{"formula": "Pb₃SrO", "sg": "P4/nmm", "xc": "r2SCAN", "volume [Å³ per atom]": 26.2}
{"formula": "IrRhLi₂", "sg": "P6̄m2", "xc": "r2SCAN+rVV10", "formation energy [eV per atom]": -0.17}
{"formula": "Ca2Mg(CO3)3", "sg": "C2", "xc": "r2SCAN", "volume [Å³ per atom]": 11.6}
{"formula": "Ga4GeTe4", "sg": "Cc", "xc": "r2SCANh", "formation energy [eV per atom]": -0.39}
{"formula": "IrOsBaB₂", "sg": "Fdd2", "xc": "r2SCAN", "bulk modulus [GPa]": 163}
{"formula": "CsI₂Cl₅", "sg": "P1̄", "case": "(111) surface plane", "xc": "r2SCAN+rVV10", "surface energy [J/m²]": 0.15}
{"formula": "Sr3Al2O6", "sg": "P21212", "xc": "HSE06", "theoretical band gap [eV]": 5.32, "lab value": "Sr3Al2O6 (Pa-3): band gap = 6.3 eV"}
{"formula": "SnNi₂Hf₂", "sg": "P4₂/mnm", "case": "(112) surface plane, no spin", "xc": "r2SCAN", "work function [eV]": 4.01}
{"formula": "TiMnFeSi", "sg": "F-43m", "xc": "phonons alone in PBEsol, with the spins held in order, at 300 K", "phonon-limited resistivity at 300 K [μΩ cm]": 25.87}
{"formula": "RuBeGe", "sg": "I4mm", "xc": "HSE06", "theoretical band gap [eV]": 0.32}
{"formula": "ScOBr", "sg": "Pnma", "xc": "r2SCAN+rVV10", "shear modulus [GPa]": 18.1, "Young's modulus [GPa]": 45.1}
{"formula": "VMg₃O₄", "sg": "Pm3̄m", "case": "temperature: 300", "xc": "Boltzmann equation in PET-OMat, on a structure that the potential relaxed and DFT didn't", "remark": "without scattering by spins", "mean lattice thermal conductivity at 300 K by the Boltzmann equation in a learned potential [W/(m K)]": 26.98, "lattice thermal conductivity in its best direction at 300 K by the Boltzmann equation in a learned potential [W/(m K)]": 26.98, "lattice thermal conductivity in its worst direction at 300 K by the Boltzmann equation in a learned potential [W/(m K)]": 26.98, "ratio of the best direction's lattice thermal conductivity to the worst's at 300 K by the Boltzmann equation in a learned potential": 1.00, "mean lattice thermal conductivity with one isotope of each element at 300 K by the Boltzmann equation in a learned potential [W/(m K)]": 28.03, "lattice thermal conductivity along a at 300 K by the Boltzmann equation in a learned potential [W/(m K)]": 26.98}